Computed values

crystal & space group & case & functional & remark & result & measured \\
\hline
cubic Au$_{4}$InAs & F-43m, no. 216 & - & GGA-PBEsol & - & formation enthalpy 0.11 eV/atom & - \\
tetragonal RhAuPb$_{4}$ & I422, no. 97 & uniaxially strained by +1.6% along [110], zero transverse strain & GGA-PBE & - & density of states within about 0.2 eV of the Fermi energy 0.529 states/eV per atom; E$_{strained}$ − E$_{unstrained}$ 1.867 meV atom⁻¹; longitudinal stress in uniaxial tension (+) or compression (−) 1.347 GPa & - \\
trigonal Re$_{2}$Mn$_{4}$O$_{9}$ & P-3c1, no. 165 & - & PBE+U & - & cell volume per atom 11.7 Å³ per atom & - \\
cubic Mn$_{5}$Co$_{3}$ & Im-3m, no. 229 & - & GGA-PBEsol & doubtful & cell volume per atom 11.2 Å³ per atom & - \\
FeCl3 & - & sheet & GGA-PBE & - & largest on-site spin moment 3.798 μB & - \\
hexagonal YPt$_{4}$B & P6/mmm, no. 191 & - & PET-OMat-S (machine-learned potential) & - & formation enthalpy -0.79 eV/atom & - \\
HfTiN2 & P4/mmm & +2% biaxial strain in the (001) plane & LAK & - & cell volume per atom 11.2 Å³ per atom & - \\
tetragonal NbAg & P4/mmm, no. 123 & in the unit cell of NbRu & WC & doubtful & average band velocity magnitude at E$_{F}$ 3.740 10⁵ m/s & - \\
GaAlSb2 & Cm & +1.12% shear strain between [100] and [010] & GGA-PBE & - & density of states within about 0.2 eV of the Fermi energy 0.398 states/eV per atom; average band velocity magnitude at E$_{F}$ 9.210 10⁵ m/s; E$_{strained}$ − E$_{unstrained}$ 0.420 meV atom⁻¹; σ$_{shear}$ 0.466 GPa & - \\
TaW2B6 & P6/mmm & - & GGA-PBEsol & - & density of states within about 0.2 eV of the Fermi energy 0.446 states/eV per atom & - \\
Co4NiSi10 & C2/m & - & DFT-LDA & - & density of states within about 0.4 eV of the Fermi energy 0.292 states/eV per atom & - \\
MnNb2O6 & P42/mnm & - & GGA-PBEsol & - & length of lattice vector a 4.736 Å; unit-cell edge length c 9.212 Å; volumetric mass density 5.413 g/cm^3; average nearest-neighbor distance ⟨d$_{NN}$⟩ 1.996 Å; shortest O–X distance (X in the first shell) 1.984 Å; distance from O to its farthest first-shell neighbor 2.121 Å & MnNb2O6 (columbite, Pbcn): density 5.316 g/cm³ (X-ray density) \\